At the DFT-PBEsol level, a neutral missing silicon atom (site 6 of 7) in ordered Sn0.1Ge0.2Si0.7 in P1 (30-atom host supercell) (remark: doubtful) shows a calculated energy gap between occupied and unoccupied states of 0.000 eV.
According to DFT (LDA), sulfur replacing phosphorus (site 5 of 5) in Ga5Al3P5As3 in Pm (1/10 substitution) has a calculated energy gap between occupied and unoccupied states of 0.000 eV.
According to PBEsol+U, vanadium replacing hafnium in Hf2MoO6 in C2/m (25% V doping) has a calculated energy gap between occupied and unoccupied states of 0.230 eV.
At the r2SCANh level, a neutral missing sulfur atom in Tl6SBr4 in P4/mnc (44-atom host supercell) shows a calculated energy gap between occupied and unoccupied states of 1.317 eV.
At the DD-RSH-CAM level, neutral interstitial lithium in Sr4P2ClBr in P2/m (32-atom host supercell) shows a calculated energy gap between occupied and unoccupied states of 0.000 eV.
At the DD-RSH-CAM level, TlMo2O2Cl7 in P-1 shows a calculated energy gap between occupied and unoccupied states of 4.049 eV.
According to DFT (LDA), antimony replacing titanium in 1T-TiS2 in P-3m1 (1/9 substitution) has a calculated energy gap between occupied and unoccupied states of 0.000 eV.
At the DFT-HSE06 level, tin replacing arsenic (site 5 of 7) in In7GaPAs7 in P1 (1/14 substitution) shows a calculated energy gap between occupied and unoccupied states of 0.000 eV.
According to N12, tellurium replacing iodine (site 4 of 4) in CsFeI4 in P21/c (1/16 substitution) (remark: not the ground state) has a calculated energy gap between occupied and unoccupied states of 0.166 eV.
At the WC level, Sn substituting for Sb in Al5As3Sb2 in Cm (1 in 6) (remark: doubtful: the moment doesn't fit the electron count, so bands are partly filled on this k-mesh) shows a calculated energy gap between occupied and unoccupied states of 0.000 eV.
At the DFT-r2SCAN level, carbon replacing boron in Li2B2S5 in Cmcm (1/8 substitution) shows a calculated energy gap between occupied and unoccupied states of 1.027 eV.
According to DFT (LDA), Cd6HgSeTe6 in R3m has a calculated energy gap between occupied and unoccupied states of 0.026 eV.